First-principles data

ordered Sr0.5Ca1.5LaSbO6 in P1, no. 1 was studied in r2SCAN meta-GGA, where its hole mass (at 5° from the normal to the ac plane) equals 3.8 m_e, its hole mass (at 3° from a) equals 5.0 m_e and its hole mass (at 6° from the normal to the ab plane) equals 10 m_e.
Cu2CdSiTeSe3 in Cm was studied in r2SCAN meta-GGA, where its hole mass (along b) equals 0.46 m_e, its hole mass (at 20° from the normal to the ab plane) equals 0.70 m_e and its hole mass (at 20° from a) equals 1.6 m_e.